Simulation summary

At the optB88-vdW//r²SCAN+rVV10 level, an inhibitor layer of octylphosphonic acid (bound by OctPO3H2 + OH* → PC8H18O3* + H2O) on OH-terminated amorphous SiO₂ (4.1 OH nm⁻²) (1.45 nm² periodic slab model) (remark: r2SCAN+rVV10 missed its lab check on layers' densities and losses; one patch of a glass that a learned potential made; the slab has a lower form) shows a saturation density of molecules, until sites are exhausted or further molecules bind over 0.6 eV more weakly than the first of 4.1 molecules per nm².